Calculated properties

PBEsol on HSE06 geometries run on monoclinic ZrO2 (P21/c), Al on Zr's site next to N on O's site, charge +1, spin 1/2, on the O site with 3 Zr at a mean 2.09 Å, about C1 symmetry, nucleus: Zr with 6 O at 2.03 to 2.30 Å and 1 N at 2.24 Å, 2.24 Å from the atom with the most spin (remark: this charge is never the stable one) finished: quadrupole coupling eQVzz/h of ⁹¹Zr = -49.4 MHz, net spin on the atom (in its Voronoi cell) = -0.010 electrons
r2SCAN on HSE06 geometries run on zircon (ZrSiO4), oxygen divacancy, charge +1, spin 1/2, about C2v symmetry, nucleus: Zr with 7 O at 2.05 to 2.25 Å, 3.7 Å from the atom with the most spin, mean of 2 alike (remark: not checked against measurements) finished: quadrupole coupling eQVzz/h of ⁹¹Zr = -50.5 MHz
HSE06 run on HfZrO4 (Pc, No. 7), H at an interstitial site paired with a Sc-on-Hf substitution, polar orthorhombic phase, Hf and Zr in alternate (001) planes, charge -1, spin 1/2, about C1 symmetry, nucleus: Zr with 7 O at 2.05 to 2.25 Å, 3.54 Å from the atom with the most spin (remark: not checked against measurements; this charge is never the stable one) finished: quadrupole coupling eQVzz/h of ⁹¹Zr = -21.0 MHz, field-gradient asymmetry η = 0.50